First-principles data

Calculations on the gas-phase insertion pathway from RhCl(CO)2 + GeH2 to Rh(GeH2Cl)(CO)2 with ωB97X-D3(BJ) (remark: the bond is only partly broken in the product) yield a Rh-Cl distance (broken bond, in the product) of 2.43 Å, a Rh-Cl Mayer bond order (broken bond, in the product) of 0.44, a Rh-Ge distance (new bond in the product) of 2.36 Å, a Rh-Ge Mayer bond order (new bond in the product) of 0.78, a Ge-Cl distance (new bond in the product) of 2.30 Å and a Ge-Cl Mayer bond order (new bond in the product) of 0.69.

With ωB97X-D3(BJ), we obtain for the gas-phase protolysis RhF6 + HCl → RhClF5 + HF a Rh-Cl distance (new bond in the first product) of 2.37 Å, a Rh-Cl Mayer bond order (new bond in the first product) of 0.64, a Hirshfeld charge on the Rh in the first product of 0.86 e, a H-F distance (new bond in the second product) of 0.93 Å and a H-F Mayer bond order (new bond in the second product) of 0.97.